Simulation summary

monoclinic HfO2 (P21/c), Na on Hf's site, charge -2, spin 1/2, about C1 symmetry, nucleus: O with 1 O at 2.15 Å and 4 Hf at 2.19 to 2.31 Å, 2.15 Å from the atom with the most spin by PBEsol on HSE06 geometries (remark: this charge is never the stable one) → isotropic ¹⁷O hyperfine coupling a -49.6 MHz, axial ¹⁷O hyperfine coupling b (A∥ = a + 2b) -45.5 MHz, quadrupole coupling eQVzz/h of ¹⁷O -4.31 MHz, net spin on the atom (in its Voronoi cell) 0.289 electrons
θ-Al2O3, aluminum vacancy (V(Al)), charge +1, spin 1, on the Al site with 4 O at a mean 1.77 Å, about C1 symmetry, nucleus: O with 2 Al at 1.89 to 1.90 Å, with the most spin by DFT-HSE06 (remark: the state is in doubt) → isotropic ¹⁷O hyperfine coupling a -23.7 MHz, axial ¹⁷O hyperfine coupling b (A∥ = a + 2b) -66.8 MHz, quadrupole coupling eQVzz/h of ¹⁷O -15.6 MHz, field-gradient asymmetry η 0.22, net spin on the atom (in its Voronoi cell) 0.905 electrons, net s spin on the atom (in its PAW sphere) 0.013 electrons
rutile (TiO2), titanium–oxygen divacancy (V(Ti)–V(O)), charge -1, spin 1/2, about C1 symmetry, nucleus: O with 2 Ti at 1.98 to 2.01 Å, with the most spin by DFT-HSE06 (remark: this charge is never the stable one) → isotropic ¹⁷O hyperfine coupling a -45.0 MHz, axial ¹⁷O hyperfine coupling b (A∥ = a + 2b) -127 MHz, quadrupole coupling eQVzz/h of ¹⁷O -14.4 MHz, field-gradient asymmetry η 0.34, net spin on the atom (in its Voronoi cell) 0.872 electrons, net s spin on the atom (in its PAW sphere) 0.012 electrons
alpha-quartz SiO2 (P3221), fluorine–germanium defect pair (F(i)–Ge(Si)), charge 0, spin 1/2, about C1 symmetry, nucleus: O with 2 Si at 1.61 Å, 2.75 Å from the atom with the most spin by PBEsol on HSE06 geometries (remark: HSE06, which gave the structure, may spread the hole too far) → isotropic ¹⁷O hyperfine coupling a -6.24 MHz, axial ¹⁷O hyperfine coupling b (A∥ = a + 2b) -3.80 MHz, quadrupole coupling eQVzz/h of ¹⁷O -5.24 MHz, net spin on the atom (in its Voronoi cell) 0.022 electrons
InGaZnO4 (P2/m), chromium at the gallium position (Cr(Ga)), Ga and Zn ordered in rows, charge +2, spin 1/2, about Cs symmetry, nucleus: O with 1 Cr at 1.76 Å, 1 Ga at 2.02 Å and 1 Zn at 2.12 Å, 1.76 Å from the atom with the most spin, mean of 2 alike by DFT-HSE06 → isotropic ¹⁷O hyperfine coupling a -2.67 MHz, axial ¹⁷O hyperfine coupling b (A∥ = a + 2b) -11.3 MHz, quadrupole coupling eQVzz/h of ¹⁷O 5.92 MHz, field-gradient asymmetry η 0.42, net spin on the atom (in its Voronoi cell) 0.025 electrons, net p spin on the atom (in its PAW sphere) 0.013 electrons